Computed values

## GaAlSe3(11-20) surface in R3c, #161, 12.9 Å film
TASK results
remark: doubtful: the cells may differ in a second way, such as a distortion that only some of them made, so their differences needn't come from the stated change
ionization potential (IP): 6.52 eV

## Pd4Au3 in Immm
PET-MAD-S 1.6 (machine-learned potential) results
E_form: -0.07 eV per atom